Simulation summary

Within DFT (LDA), B2 ZrRu [Pm-3m] is found to have a density of states within about 0.2 eV of the Fermi level of 0.307 states/eV per atom and a mean Fermi velocity of 6.445 10⁵ m/s.

Within DFT (PBEsol), sodium titanium oxide (NaTiO<sub>2</sub>) [R-3m] is found to have a volume of 13.0 Å³/atom.

Experiment gives NbSi2 (P6422) a formation enthalpy of -138.1 kJ/mol (hexagonal, 298 K). C40 NbSi<sub>2</sub> was studied in MACE-MPA-0 (machine-learned potential), where its formation energy equals -0.57 eV/atom.

Within PET-OMAD-S (machine-learned potential), ordered Sn<sub>0.125</sub>Si<sub>0.875</sub> [P-43m] is found to have a volume of 21.6 Å³/atom.

barium calcium zirconium oxide (BaCaZr<sub>2</sub>O<sub>6</sub>) [Amm2] was studied in DFT (PBEsol), where its formation energy equals -3.33 eV/atom.

FeTlSi<sub>2</sub>O<sub>6</sub> [C222] was studied in PBE+U, where its largest spin moment on one atom equals 4.250 μB.

HfZrSe4 [P21/m] (-2% uniaxial strain along [100]) was studied in DFT (r2SCAN), where its volume equals 23.2 Å³/atom.

Within PBE+D3(BJ), titanium tin sulfide (TiSn<sub>2</sub>S<sub>6</sub>) [P-3m1] (+2.4% (0001) biaxial strain, out-of-plane dimension fixed) (remark: doubtful) is found to have a mean electron effective mass of 0.45 m_e.

SbRuFe<sub>2</sub>O<sub>6</sub> [R3] was studied in SevenNet-l3i5 (machine-learned potential), where its bulk modulus equals 198 GPa.

Within DFT (r2SCAN), B<sub>2</sub>NAs [R3m] (remark: doubtful: it includes the strain energy of another functional's geometry) is found to have a formation energy of 0.08 eV/atom.

SnW<sub>3</sub>S<sub>4</sub>Se<sub>4</sub> [Pmm2] was studied in GFN1-xTB (tight binding) (remark: doubtful: it relaxed to a cell whose proportions differ from the given one's by over 8%), where its density of states within about 0.4 eV of the Fermi level equals 0.217 states/eV per atom, its shear modulus (Hill average) equals 23.46 GPa and its Young's modulus (Hill average) equals 61.69 GPa.

When ZrS2 (P-3m1) is measured, the band gap is 1.7 eV. Within AM05, zirconium sulfide (ZrS<sub>2</sub>) [Pa-3] is found to have a computed band gap of 0.15 eV.

Within PET-OMAD-S (machine-learned potential), Ag5CuSn2 [Pmm2] is found to have a formation energy of -0.01 eV/atom.

Within DFT (PBE), titanium manganese gallium carbide (Ti<sub>2</sub>Mn<sub>2</sub>GaC<sub>3</sub>) [P6<sub>3</sub>/mmc] is found to have a formation energy of -0.50 eV/atom.

magnesium zinc oxide (MgZn<sub>2</sub>O<sub>3</sub>) [C2/m] (+0.75% isotropic strain within the (001) plane) was studied in MACE-MPA-0 (machine-learned potential), where its volume equals 10.1 Å³/atom.

A sheet of ordered GeS<sub>1.5</sub>Se<sub>0.5</sub> was studied in DFT (PBEsol) (remark: doubtful: the gap is so narrow that the bands may be inverted), where its mean electron effective mass equals 0.27 m_e.